{"formula": "reaction InHF2(g) + e⁻ → InF2⁺(g) + H(g) + 2e⁻", "xc": "r2SCAN-D4//ωB97X-D3(BJ)", "remark": "not checked against measurements", "reaction threshold energy from thermochemistry at 0 K [eV]": 11.88}
{"formula": "dissociative ionization of gaseous Ir(NH2) to Ir + NH2⁺ + 2 e⁻ by electron impact", "xc": "r2SCAN-D4//ωB97X-D3(BJ)", "remark": "not checked against measurements", "reaction threshold energy from thermochemistry at 0 K [eV]": 14.28}
{"formula": "the gas-phase dissociative ionization e⁻ + RhBr(CO) → RhBr + CO⁺ + 2 e⁻", "xc": "B2GP-PLYP-D3(BJ)//ωB97X-D3(BJ)", "remark": "not checked against measurements", "reaction threshold energy from thermochemistry at 0 K [eV]": 15.96}
{"formula": "gas-phase dissociative ionization e⁻ + Si(OH)2(OMe) → Si(OH)2 + OCH3⁺ (rearranged) + 2 e⁻", "xc": "PBE0-D3(BJ)//ωB97X-D3(BJ)", "remark": "not checked against measurements", "reaction threshold energy from thermochemistry at 0 K [eV]": 10.17}
{"formula": "gas-phase ion-pair formation e⁻ + GeH2MeCl → GeH2Cl⁻ + CH3⁺ + e⁻", "xc": "B2GP-PLYP-D3(BJ)//ωB97X-D3(BJ)", "remark": "not checked against measurements", "reaction threshold energy from thermochemistry at 0 K [eV]": 10.88}
{"formula": "gas-phase dissociative ionization e⁻ + TiCp → Ti + Cp⁺ + 2 e⁻", "xc": "PBE0-D3(BJ)//ωB97X-D3(BJ)", "remark": "not checked against measurements; a ground state's spin is unsure", "reaction threshold energy from thermochemistry at 0 K [eV]": 12.03}
{"formula": "electron-induced dipolar dissociation of gaseous AlF(NH2)2 into AlF(NH2)⁺ and NH2⁻", "xc": "PBE0-D3(BJ)//ωB97X-D3(BJ)", "remark": "not checked against measurements", "reaction threshold energy from thermochemistry at 0 K [eV]": 11.55}
{"formula": "electron-attachment-induced cleavage of vapor-phase HfOBr2 into neutral HfBr2 and the atomic oxygen anion", "xc": "PBE0-D3(BJ)//ωB97X-D3(BJ)", "remark": "not checked against measurements", "reaction threshold energy from thermochemistry at 0 K [eV]": 5.86}
{"formula": "the gas-phase dissociative electron attachment e⁻ + CHClI2 → CHI2 + Cl⁻", "xc": "ωB97M-V//ωB97X-D3(BJ)", "remark": "not checked against measurements", "reaction threshold energy from thermochemistry at 0 K [eV]": -0.44}
{"formula": "electron-attachment-induced cleavage of vapor-phase WSCl4 into neutral WSCl3 and the atomic chlorine anion", "xc": "B2GP-PLYP-D3(BJ)//ωB97X-D3(BJ)", "remark": "not checked against measurements", "reaction threshold energy from thermochemistry at 0 K [eV]": -0.41}
{"formula": "gas-phase dissociative electron attachment e⁻ + Ru(CO)(CNMe) → Ru(CO)⁻ + CNMe", "case": "CNMe: methyl isocyanide", "xc": "B2GP-PLYP-D3(BJ)//ωB97X-D3(BJ)", "remark": "not checked against measurements; a ground state's spin is unsure; spin-contaminated", "reaction threshold energy from thermochemistry at 0 K [eV]": 1.09}
{"formula": "gas-phase ion-pair formation e⁻ + InMe3(thf) → InMe2(thf)⁺ + CH3⁻ + e⁻", "case": "thf: tetrahydrofuran", "xc": "PBE0-D3(BJ)//ωB97X-D3(BJ)", "remark": "not checked against measurements", "reaction threshold energy from thermochemistry at 0 K [eV]": 7.61}
{"formula": "the gas-phase dissociative ionization e⁻ + BMe(NMe2)2 → BMe(NMe2) + NMe2⁺ + 2 e⁻", "xc": "ωB97M-V//ωB97X-D3(BJ)", "remark": "not checked against measurements; a ground state's spin is unsure; the ion is taken intact, though it has a lower isomer", "reaction threshold energy from thermochemistry at 0 K [eV]": 13.53}
{"formula": "the gas-phase dissociative ionization e⁻ + RuCl2(CO)4 → RuCl2(CO)3 + CO⁺ + 2 e⁻", "xc": "PBE0-D3(BJ)//ωB97X-D3(BJ)", "remark": "not checked against measurements", "reaction threshold energy from thermochemistry at 0 K [eV]": 15.18}
{"formula": "gas-phase dissociative ionization e⁻ + LaCl2(NEtMe) → LaCl(NEtMe)⁺ + Cl + 2 e⁻", "xc": "ωB97M-V//ωB97X-D3(BJ)", "remark": "not checked against measurements", "reaction threshold energy from thermochemistry at 0 K [eV]": 10.50}
{"formula": "the gas-phase dissociative ionization e⁻ + AlF(NH2)2 → Al(NH2)2 + F⁺ + 2 e⁻", "xc": "r2SCAN-D4//ωB97X-D3(BJ)", "remark": "not checked against measurements", "reaction threshold energy from thermochemistry at 0 K [eV]": 24.26}